Computed values

* an O vacancy in amorphous Ga2O3, mean over sites: HISS (remark: a learned potential made the glass; not checked against measurements) lowest single-hop vacancy migration barrier, charge +2 0.62 eV
* face-centered cubic rhodium metal, zinc–vacancy pair moving on the rhodium sublattice, path: the lowest for long-range travel: GGA-PBEsol activation energy for migration 1.82 eV